DFT results

Calculations on Ba2Cu2Cd2O5 [C2/m] with r2SCAN+D3(BJ)-ATM yield an average volume per atom of 15.2 Å³/atom.
With HSE06 hybrid DFT, we obtain for Ca$_2$Ni$_2$O$_5$ [P4/mmm, #123] an average volume per atom of 10.9 Å³/atom.
With DFT (PBEsol), we obtain for Ca2Mo2NO5 [P4/mmm] an average volume per atom of 11.9 Å³/atom.
Calculations on ZrIrNiSn [R3m, #160] (uniaxially strained by -1.2% along [11-20]) with DFT (PBEsol) yield an average volume per atom of 16.4 Å³/atom.